LaZrNO2 [#51]
functional: PBE
remark: doubtful
directional harmonic mean hole mass ⟨1/mh*⟩⁻¹: 0.637 mₑ

calcite-type CdCO3, (10-10) plane strained biaxially by -0.75%
functional: r2SCAN
remark: doubtful
directional harmonic mean hole mass ⟨1/mh*⟩⁻¹: 1.642 mₑ

Sn5MgO6 [#99], (001) plane strained biaxially by +1.5%
functional: rev-vdW-DF2
directional harmonic mean hole mass ⟨1/mh*⟩⁻¹: 1.456 mₑ
E_strain: 3.800 meV/atom
direction-averaged in-plane stress σip (positive for tension): 2.349 GPa

LiAgCl2 [R-3m], -3% uniaxial strain along [0001]
functional: PBEsol
directional harmonic mean hole mass ⟨1/mh*⟩⁻¹: 0.982 mₑ
E_strain: 1.720 meV/atom
uniaxial stress σ (positive in tension): -0.944 GPa

GeC [#166], under 1.5 GPa pressure
functional: GLLB-SC
directional harmonic mean hole mass ⟨1/mh*⟩⁻¹: 0.924 mₑ

Ba2ZrTiO6 [P4/mmm]
functional: PBEsol
directional harmonic mean hole mass ⟨1/mh*⟩⁻¹: 1.204 mₑ

Ga6P5As [C222]
functional: LDA
directional harmonic mean hole mass ⟨1/mh*⟩⁻¹: 0.179 mₑ

YAl3N4 [#215]
functional: r2SCAN
directional harmonic mean hole mass ⟨1/mh*⟩⁻¹: 1.458 mₑ

ordered W0.5Mo0.5Se0.5Te1.5 [#164]
functional: RPBE
directional harmonic mean hole mass ⟨1/mh*⟩⁻¹: 0.969 mₑ

tetragonal BaO2 [#139], +3% strain applied along the [110] axis
functional: PBE
directional harmonic mean hole mass ⟨1/mh*⟩⁻¹: 2.749 mₑ
E_strain: 4.521 meV/atom
uniaxial stress σ (positive in tension): 2.689 GPa

MgCdZnS3 [#156]
functional: PBEsol
remark: doubtful
directional harmonic mean hole mass ⟨1/mh*⟩⁻¹: 0.676 mₑ

cubic double perovskite Sr2CdWO6, under 2 GPa pressure
functional: PBE
remark: doubtful
directional harmonic mean hole mass ⟨1/mh*⟩⁻¹: 0.624 mₑ

ordered Sn0.125Si0.875C [#6], sheared by +6.75% between the [010] and [001] axes
functional: GFN1-xTB (tight binding)
directional harmonic mean hole mass ⟨1/mh*⟩⁻¹: 1.079 mₑ
E_strain: 16.76 meV/atom
tangential stress: 6.901 GPa

ordered CuGa0.5Al0.5O2 [#164]
functional: AM05
remark: doubtful
directional harmonic mean hole mass ⟨1/mh*⟩⁻¹: 1.880 mₑ

HgInGaTe4 [#82]
functional: LDA
directional harmonic mean hole mass ⟨1/mh*⟩⁻¹: 0.131 mₑ

InGaP2 [Cm], -0.75% uniaxial strain along [100]
functional: PBEsol
directional harmonic mean hole mass ⟨1/mh*⟩⁻¹: 0.187 mₑ

K3TaO8 [#121], (001) plane strained biaxially by -0.75%
functional: WC
remark: doubtful
directional harmonic mean hole mass ⟨1/mh*⟩⁻¹: 3.572 mₑ

ordered W0.25Mo0.75S1.5Se0.5 [#6]
functional: PBE+D3(BJ)
directional harmonic mean hole mass ⟨1/mh*⟩⁻¹: 0.755 mₑ

ordered Cd0.25Hg0.25Zn0.5S [#156]
functional: r2SCAN
directional harmonic mean hole mass ⟨1/mh*⟩⁻¹: 0.365 mₑ

ZrMoO5 [#107], under 8 GPa pressure
functional: PBEsol
remark: doubtful
directional harmonic mean hole mass ⟨1/mh*⟩⁻¹: 1.577 mₑ

Y2ZrSiO7 [#8]
functional: BLYP+U
remark: doubtful
directional harmonic mean hole mass ⟨1/mh*⟩⁻¹: 5.142 mₑ

α-Si3N4 [P31c], -1% biaxial strain in the (0001) plane
functional: PBE
remark: doubtful
directional harmonic mean hole mass ⟨1/mh*⟩⁻¹: 1.473 mₑ
E_strain: 3.280 meV/atom

LiI [#186]
functional: PBE+D3
directional harmonic mean hole mass ⟨1/mh*⟩⁻¹: 0.920 mₑ

GeSc3SbSe7 [#156]
functional: rev-vdW-DF2
directional harmonic mean hole mass ⟨1/mh*⟩⁻¹: 0.435 mₑ

InSe, nanosheet, uniaxial strain of +1.2% in the sheet plane, transverse to the shortest primitive vector
functional: PBE
remark: doubtful
directional harmonic mean hole mass ⟨1/mh*⟩⁻¹: 3.350 mₑ

KLuZr2O6 [#25]
functional: r2SCAN
remark: doubtful
directional harmonic mean hole mass ⟨1/mh*⟩⁻¹: 2.693 mₑ

ordered Sn0.5Si0.5O2 [#51], under 6 GPa pressure
functional: PBE
remark: doubtful
directional harmonic mean hole mass ⟨1/mh*⟩⁻¹: 1.519 mₑ

Zn3SO2 [#36], +1.5% biaxial strain parallel to (001), zero out-of-plane strain
functional: PBE
directional harmonic mean hole mass ⟨1/mh*⟩⁻¹: 0.413 mₑ
E_strain: 4.490 meV/atom
direction-averaged in-plane stress σip (positive for tension): 3.359 GPa

ordered Sc0.75In0.25N [#12], +0.75% strain applied along the [001] axis
functional: PBE
directional harmonic mean hole mass ⟨1/mh*⟩⁻¹: 0.504 mₑ
E_strain: 0.697 meV/atom
uniaxial stress σ (positive in tension): 2.510 GPa

InGa4ScN6 [#8]
functional: PBEsol
directional harmonic mean hole mass ⟨1/mh*⟩⁻¹: 0.518 mₑ

MgCdZnO3 [#156], (11-20) plane strained biaxially by -1%
functional: PBEsol
remark: doubtful
directional harmonic mean hole mass ⟨1/mh*⟩⁻¹: 1.074 mₑ

ordered Ba0.5Sr0.5ZrO3 [#123], -0.8% strain applied along the [100] axis
functional: PBEsol
remark: doubtful
directional harmonic mean hole mass ⟨1/mh*⟩⁻¹: 1.224 mₑ